Q: What does r2SCAN give for the (100) HfMoO4 surface in #65 (thickness t = 6.7 Å)?
A: The magnetic moment per atom is 0.3 Bohr magnetons per atom.

Q: What does PBEsol give for the (0001) Co3Pd surface in #194 (thickness t = 8.2 Å)?
A: The magnetic moment per atom is 1.4 Bohr magnetons per atom.

Task: estimate the HISS result for Pd2Ni in #71.
Answer: magnetic moment per atom 0.6 Bohr magnetons per atom

Task: estimate the LDA result for a (110)-cut slab of GdAl (~8 Å thick, outermost Al replaced by Ga).
Answer: magnetic moment per atom 3.6 Bohr magnetons per atom

Q: What does PBEsol give for Rb2NaMnO4 in #11?
A: The magnetic moment per atom is 0.2 Bohr magnetons per atom.

Q: What does HSE06 give for RhCo in #99?
A: The magnetic moment per atom is 1.5 Bohr magnetons per atom.

Task: estimate the HSE12s result for the (001) surface of FeTeO3F in P21/c (12.3 Å film) (remark: not the ground state).
Answer: magnetic moment per atom 0.8 Bohr magnetons per atom

Q: What does PBEsol give for the (10-10) V4Au2CN surface in #164 (thickness t = 5.0 Å)?
A: The magnetic moment per atom is 0.3 Bohr magnetons per atom.

Q: What does r2SCAN give for FeCo5Pt4 in Amm2?
A: The magnetic moment per atom is 1.4 Bohr magnetons per atom.

Q: What does r²SCAN+SOC give for ErIr2Si2 in #139?
A: The magnetic moment per atom is 0.5 Bohr magnetons per atom.

Q: What does r2SCAN give for ZrCr5MoP4 in Amm2 (remark: doubtful: it relaxed to a cell whose proportions differ from the given one's by over 8%)?
A: The magnetic moment per atom is 0.9 Bohr magnetons per atom.

Q: What does HISS give for the (110) Mn4Fe2PtNi3 surface in #99 (thickness t = 4.0 Å)?
A: The magnetic moment per atom is 2.7 Bohr magnetons per atom.

Q: What does HISS give for the (11-20) surface of La2FePdO6 in R-3 (11.3 Å film) (remark: not the ground state)?
A: The magnetic moment per atom is 0.4 Bohr magnetons per atom.

Q: What does PBEsol give for UBi2 in #129 (remark: not the ground state)?
A: The magnetic moment per atom is 0.7 Bohr magnetons per atom.

Task: estimate the HSE06 result for Pr2BiO2 in #139.
Answer: magnetic moment per atom 0.8 Bohr magnetons per atom

Q: What does PBEsol give for PrCoGe in #129 (remark: doubtful: the cells may be in different spin or electronic states, so their differences needn't come from the stated change)?
A: The magnetic moment per atom is 0.8 Bohr magnetons per atom.